Zn3Rh2Ni2 (space group C2/m, #12) was studied in r²SCAN, where its interband ε2 (0.5 eV) equals 75, its interband ε2 (0.75 eV) equals 63, its interband ε2 (1 eV) equals 50, its interband ε2 (1.25 eV) equals 36, its interband ε2 (1.5 eV) equals 28 and its interband ε2 (2 eV) equals 19.